| crystal | space group | theory | lowest ω_opt(Γ) (< 0 if imaginary) [1/cm] |
|---|---|---|---|
| ScAlO₃ (scandium orthoaluminate) | P2₁/m | MACE-MPA-0 (machine-learned potential) | 119.2 |
| Mg₃Y₃Ir₂Au | P6̄2m | MACE-MPA-0 (machine-learned potential) | 73.58 |
| Mn5Al | Cmmm | DFT-PBEsol | 178.0 |
| RhPdNiAl | F4̄3m | SevenNet-l3i5 (machine-learned potential) | 151.7 |